DFT results

1. In2Al (Fddd), (010) surface, 7.2 Å film: HSE06 (remark: doubtful: it includes the strain energy of another functional's geometry) surface energy 0.54 J/m2
2. CsMgTlCl<sub>6</sub> (P312), sulfur substitutional on chlorine, substituted fraction x = 1/18: HSE06 theoretical widest gap near the Fermi level 2.788 eV, theoretical gap between filled and empty levels 2.122 eV, net spin moment of the cell 1 μB, largest spin moment on one atom 0.733 μB
3. Mg<sub>2</sub>Ru<sub>2</sub>Sn, slab model of the (100) surface, about 10 Å thick, orientation given in the ordered crystal's axes, with zinc in place of the outermost magnesium: PBEsol magnetic moment 0.07 μB/atom
4. YZrB<sub>4</sub> (11-20) (P6/mmm), film thickness 8.0 Å: HSEsol density of states within about 0.2 eV of the Fermi level 0.317 states/eV per atom
5. Cu<sub>2</sub>HgSiSTe<sub>3</sub> (Cm), antimony substitutional on tellurium (site 1 of 2), substituted fraction x = 1/12: HSE06 (remark: doubtful: it includes the strain energy of another functional's geometry) substitution energy 1.17 eV
6. HfZrGa2 (C2), neutral Ga vacancy (next to 2 Ga, 5 Hf and 2 Zr), 32-atom cell, from the pure elements: LDA (remark: doubtful: it includes the strain energy of another functional's geometry) formation energy 3.50 eV
7. Ca<sub>3</sub>N<sub>2</sub> (10-11) (P-3m1), film thickness 8.9 Å: HSE06 theoretical smallest direct gap 1.668 eV [experiment: bulk Ca3N2 (α, anti-bixbyite, Ia-3): band gap 1.55 eV]
8. Na<sub>2</sub>CdBr<sub>2</sub>Cl<sub>2</sub> (Cmmm): PBEsol formation energy -1.47 eV/atom
9. Pt2AuCu5 (I4/mmm), neutral Cu vacancy (next to 2 Au, 6 Cu and 4 Pt), 32-atom cell: HSE06 density of states within about 0.4 eV of the Fermi level 0.247 states/eV per atom
10. NiSn (10-10) (P6<sub>3</sub>/mmc), film thickness 13.6 Å: PBEsol surface energy 1.33 J/m2
11. FrRbSb<sub>3</sub> (Fmmm), tin substitutional on antimony (site 1 of 2), substituted fraction x = 1/18: r²SCAN (remark: doubtful: the moment doesn't fit the electron count, so bands are partly filled on this k-mesh) net spin moment of the cell 0.750 μB, largest spin moment on one atom 0.115 μB
12. Co5Al (P-62m): PBEsol (remark: without LO-TO splitting) highest zone-center phonon 364 cm-1
13. NbWMo<sub>2</sub>Si<sub>8</sub> (P4/mmm), neutral missing silicon atom (next to 4 Mo, 1 Nb and 5 Si), supercell of 48 atoms: PBEsol density of states within about 0.4 eV of the Fermi level 0.293 states/eV per atom
14. Si<sub>3</sub>GeSn<sub>2</sub> (P3m1), lead substitutional on silicon (site 5 of 6), substituted fraction x = 1/18: r²SCAN density of states within about 0.4 eV of the Fermi level 0.167 states/eV per atom
15. SrCaIr2Si2 (P4mm), neutral Ir vacancy, 24-atom cell: HSE12s density of states within about 0.4 eV of the Fermi level 0.426 states/eV per atom
16. InSbO<sub>3</sub> (11-20) (R3m), film thickness 8.9 Å: PBEsol mean distance to the nearest neighbour 2.006 Å, distance between the film's outermost nuclei 8.544 Å, shortest distance between two atoms 1.943 Å